Computed values

[DFT (r2SCAN)] Sc₄Co₂Ga₅ (P2/m, no. 10): number of 3d electrons per scandium atom in filled states = 1.9, centre of gravity of the occupied Sc 3d states with respect to the Fermi energy = -1.90 eV, number of 3d electrons per cobalt atom in filled states = 7.8, centre of gravity of the occupied Co 3d states with respect to the Fermi energy = -2.03 eV, number of 4s electrons per gallium atom in filled states = 1.2, centre of gravity of the occupied Ga 4s states with respect to the Fermi energy = -6.39 eV
[hybrid DFT (HSE06)] AgPbFeF₆ (P4₂nm, no. 102): theoretical Eg^dir = 3.69 eV, theoretical band gap in the presence of spin-orbit coupling = 3.61 eV
[DFT (r2SCAN)] ZrTiAsP (P6₃mc, no. 186): g(EF) = 0.32 per eV per atom
[hybrid DFT (HSE06)] Rb₃CuHg₂F₉ (C2/m, no. 12): theoretical band gap = 2.6 eV
[DFT (r2SCAN)] Pd7SnP2Te2 (I4/mmm): optical reflectivity R at 450 nm = 64 %, optical reflectivity R at 550 nm = 67 %, optical reflectivity R at 633 nm = 69 %, optical reflectivity R at 650 nm = 69 %
[r2SCAN with spin–orbit coupling] MgIn2VF6 (Fm-3m): spin magnetization = 0.25 T
[r2SCAN+rVV10] AgMgIn₂Te₄ (Fmm2, no. 42): atomic volume = 34 Å^3/atom
[DFT (r2SCAN)] Hf2NbVGe2 (Immm): (ρλ)_max (worst transport axis) = 21.6 ×10⁻¹⁶ Ω m²